With HSE06 with spin–orbit coupling, we obtain for electrons as charge carriers in ScSb3Te6 in R-3m an absolute Seebeck coefficient S(T = 300 K) at doping level N = 1e+18 cm⁻³ of -500 μV K⁻¹, an absolute Seebeck coefficient S(T = 300 K) at doping level N = 1e+19 cm⁻³ of -305 μV K⁻¹, an absolute Seebeck coefficient S(T = 300 K) at doping level N = 1e+20 cm⁻³ of -129 μV K⁻¹ and an absolute Seebeck coefficient S(T = 300 K) at doping level N = 1e+21 cm⁻³ of -40 μV K⁻¹.
With HSE06 with spin–orbit coupling, we obtain for hole carriers in Zn3WN4 (zinc tungsten nitride) in Pmn2_1 an absolute Seebeck coefficient S(T = 300 K) at doping level N = 1e+18 cm⁻³ of 523 μV K⁻¹, an absolute Seebeck coefficient S(T = 300 K) at doping level N = 1e+19 cm⁻³ of 327 μV K⁻¹, an absolute Seebeck coefficient S(T = 300 K) at doping level N = 1e+20 cm⁻³ of 149 μV K⁻¹ and an absolute Seebeck coefficient S(T = 300 K) at doping level N = 1e+21 cm⁻³ of 73 μV K⁻¹.
With r2SCAN with spin–orbit coupling, we obtain for electrons as charge carriers in LaTe2 (lanthanum telluride) in Pma2 (remark: The undoped crystal's own electrons and holes change the coefficient by 10 μV/K or more up to 10²⁰ per cm³ at 300 K, up to 10²⁰ at 600 K and up to 10²¹ at 900 K, and the second set's often at heavier doping and lower temperature too. Those values, of which some even have their sign reversed, hang on the overlap, and on giving electrons and holes the same relaxation time. r2SCAN can close a real gap. HSE06 gives these bands no gap) an absolute Seebeck coefficient S(T = 300 K) at doping level N = 1e+18 cm⁻³ of 76 μV K⁻¹, an absolute Seebeck coefficient S(T = 300 K) at doping level N = 1e+19 cm⁻³ of 72 μV K⁻¹, an absolute Seebeck coefficient S(T = 300 K) at doping level N = 1e+20 cm⁻³ of 11 μV K⁻¹ and an absolute Seebeck coefficient S(T = 300 K) at doping level N = 1e+21 cm⁻³ of -37 μV K⁻¹.
With r2SCAN with spin–orbit coupling, we obtain for hole carriers in ordered Sr0.5Ca0.5Te0.5Se0.5 in R3m an absolute Seebeck coefficient S(T = 300 K) at doping level N = 1e+18 cm⁻³ of 398 μV K⁻¹, an absolute Seebeck coefficient S(T = 300 K) at doping level N = 1e+19 cm⁻³ of 210 μV K⁻¹, an absolute Seebeck coefficient S(T = 300 K) at doping level N = 1e+20 cm⁻³ of 81 μV K⁻¹ and an absolute Seebeck coefficient S(T = 300 K) at doping level N = 1e+21 cm⁻³ of 32 μV K⁻¹.
With r2SCAN with spin–orbit coupling, we obtain for electrons as charge carriers in intermetallic TiFeCoGa in F-43m (remark: The undoped crystal's own electrons and holes change the coefficient by 10 μV/K or more up to 10²⁰ per cm³ at 300 K, up to 10²¹ at 600 K and up to 10²¹ at 900 K, and the second set's often at heavier doping and lower temperature too. Those values, of which some even have their sign reversed, hang on the gap, and on giving electrons and holes the same relaxation time. HSE06 gives these bands a gap of 1.01 eV) an absolute Seebeck coefficient S(T = 300 K) at doping level N = 1e+18 cm⁻³ of 30 μV K⁻¹, an absolute Seebeck coefficient S(T = 300 K) at doping level N = 1e+19 cm⁻³ of -40 μV K⁻¹, an absolute Seebeck coefficient S(T = 300 K) at doping level N = 1e+20 cm⁻³ of -264 μV K⁻¹ and an absolute Seebeck coefficient S(T = 300 K) at doping level N = 1e+21 cm⁻³ of -121 μV K⁻¹.
Calculations on hole carriers in tetragonal YOF with HSE06 with spin–orbit coupling yield an absolute Seebeck coefficient S(T = 300 K) at doping level N = 1e+18 cm⁻³ of 768 μV K⁻¹, an absolute Seebeck coefficient S(T = 300 K) at doping level N = 1e+19 cm⁻³ of 570 μV K⁻¹, an absolute Seebeck coefficient S(T = 300 K) at doping level N = 1e+20 cm⁻³ of 372 μV K⁻¹ and an absolute Seebeck coefficient S(T = 300 K) at doping level N = 1e+21 cm⁻³ of 181 μV K⁻¹.
Calculations on electrons in SrSn2As2 in R-3m with r2SCAN with spin–orbit coupling (remark: The undoped crystal's own electrons and holes change the coefficient by 10 μV/K or more up to 10¹⁹ per cm³ at 300 K, up to 10²⁰ at 600 K and up to 10²⁰ at 900 K, and the second set's often at heavier doping and lower temperature too. Those values hang on the gap, and on giving electrons and holes the same relaxation time. r2SCAN usually makes a gap too narrow. HSE06 gives these bands a gap of 0.03 eV) yield an absolute Seebeck coefficient S(T = 300 K) at doping level N = 1e+18 cm⁻³ of -134 μV K⁻¹, an absolute Seebeck coefficient S(T = 300 K) at doping level N = 1e+19 cm⁻³ of -250 μV K⁻¹, an absolute Seebeck coefficient S(T = 300 K) at doping level N = 1e+20 cm⁻³ of -152 μV K⁻¹ and an absolute Seebeck coefficient S(T = 300 K) at doping level N = 1e+21 cm⁻³ of -35 μV K⁻¹.
With HSE06 with spin–orbit coupling, we obtain for hole carriers in CuP4N7 in Pmn2_1 an absolute Seebeck coefficient S(T = 300 K) at doping level N = 1e+18 cm⁻³ of 715 μV K⁻¹, an absolute Seebeck coefficient S(T = 300 K) at doping level N = 1e+19 cm⁻³ of 517 μV K⁻¹, an absolute Seebeck coefficient S(T = 300 K) at doping level N = 1e+20 cm⁻³ of 319 μV K⁻¹ and an absolute Seebeck coefficient S(T = 300 K) at doping level N = 1e+21 cm⁻³ of 126 μV K⁻¹.
Calculations on electrons as charge carriers in SrB12H12 in P31c with HSE06 with spin–orbit coupling yield an absolute Seebeck coefficient S(T = 300 K) at doping level N = 1e+18 cm⁻³ of -539 μV K⁻¹, an absolute Seebeck coefficient S(T = 300 K) at doping level N = 1e+19 cm⁻³ of -348 μV K⁻¹, an absolute Seebeck coefficient S(T = 300 K) at doping level N = 1e+20 cm⁻³ of -200 μV K⁻¹ and an absolute Seebeck coefficient S(T = 300 K) at doping level N = 1e+21 cm⁻³ of -114 μV K⁻¹.
With HSE06 with spin–orbit coupling, we obtain for hole carriers in half-Heusler RhThSb an absolute Seebeck coefficient S(T = 300 K) at doping level N = 1e+18 cm⁻³ of 450 μV K⁻¹, an absolute Seebeck coefficient S(T = 300 K) at doping level N = 1e+19 cm⁻³ of 260 μV K⁻¹, an absolute Seebeck coefficient S(T = 300 K) at doping level N = 1e+20 cm⁻³ of 121 μV K⁻¹ and an absolute Seebeck coefficient S(T = 300 K) at doping level N = 1e+21 cm⁻³ of 69 μV K⁻¹.
Calculations on electrons in CoAs2 in Pnnm with HSE06 with spin–orbit coupling yield an absolute Seebeck coefficient S(T = 300 K) at doping level N = 1e+18 cm⁻³ of -2 μV K⁻¹, an absolute Seebeck coefficient S(T = 300 K) at doping level N = 1e+19 cm⁻³ of -2 μV K⁻¹, an absolute Seebeck coefficient S(T = 300 K) at doping level N = 1e+20 cm⁻³ of -2 μV K⁻¹ and an absolute Seebeck coefficient S(T = 300 K) at doping level N = 1e+21 cm⁻³ of -3 μV K⁻¹.
Calculations on electrons in stannite Cu2ZnGeSe4 in I-42m with r2SCAN with spin–orbit coupling (remark: The undoped crystal's own electrons and holes change the coefficient by 10 μV/K or more up to 10¹⁸ per cm³ at 300 K, up to 10¹⁹ at 600 K and up to 10²⁰ at 900 K, and the second set's often at heavier doping and lower temperature too. Those values hang on the gap, and on giving electrons and holes the same relaxation time. r2SCAN usually makes a gap too narrow. HSE06 gives these bands a gap of 0.73 eV) yield an absolute Seebeck coefficient S(T = 300 K) at doping level N = 1e+18 cm⁻³ of -118 μV K⁻¹, an absolute Seebeck coefficient S(T = 300 K) at doping level N = 1e+19 cm⁻³ of -90 μV K⁻¹ and an absolute Seebeck coefficient S(T = 300 K) at doping level N = 1e+20 cm⁻³ of -63 μV K⁻¹.
With HSE06 with spin–orbit coupling, we obtain for holes in HgCdTe2 in Cm an absolute Seebeck coefficient S(T = 300 K) at doping level N = 1e+18 cm⁻³ of 443 μV K⁻¹, an absolute Seebeck coefficient S(T = 300 K) at doping level N = 1e+19 cm⁻³ of 250 μV K⁻¹, an absolute Seebeck coefficient S(T = 300 K) at doping level N = 1e+20 cm⁻³ of 92 μV K⁻¹ and an absolute Seebeck coefficient S(T = 300 K) at doping level N = 1e+21 cm⁻³ of 27 μV K⁻¹.
With r2SCAN with spin–orbit coupling, we obtain for electrons as charge carriers in defect chalcopyrite Ga2HgSe4 an absolute Seebeck coefficient S(T = 300 K) at doping level N = 1e+18 cm⁻³ of -252 μV K⁻¹, an absolute Seebeck coefficient S(T = 300 K) at doping level N = 1e+19 cm⁻³ of -93 μV K⁻¹ and an absolute Seebeck coefficient S(T = 300 K) at doping level N = 1e+20 cm⁻³ of -26 μV K⁻¹.
Calculations on electrons in LaTaON2 in Fmmm with r2SCAN with spin–orbit coupling (remark: The undoped crystal's own electrons and holes change the coefficient by 10 μV/K or more up to 10¹⁸ per cm³ at 900 K, and the second set's often at heavier doping and lower temperature too. Those values hang on the gap, and on giving electrons and holes the same relaxation time. r2SCAN usually makes a gap too narrow. HSE06 gives these bands a gap of 1.60 eV) yield an absolute Seebeck coefficient S(T = 300 K) at doping level N = 1e+18 cm⁻³ of -529 μV K⁻¹, an absolute Seebeck coefficient S(T = 300 K) at doping level N = 1e+19 cm⁻³ of -336 μV K⁻¹, an absolute Seebeck coefficient S(T = 300 K) at doping level N = 1e+20 cm⁻³ of -163 μV K⁻¹ and an absolute Seebeck coefficient S(T = 300 K) at doping level N = 1e+21 cm⁻³ of -39 μV K⁻¹.
With HSE06 with spin–orbit coupling, we obtain for electrons as charge carriers in K2SrCdSb2 (potassium strontium cadmium antimonide) in Pmc2_1 an absolute Seebeck coefficient S(T = 300 K) at doping level N = 1e+18 cm⁻³ of -242 μV K⁻¹, an absolute Seebeck coefficient S(T = 300 K) at doping level N = 1e+19 cm⁻³ of -91 μV K⁻¹ and an absolute Seebeck coefficient S(T = 300 K) at doping level N = 1e+20 cm⁻³ of -31 μV K⁻¹.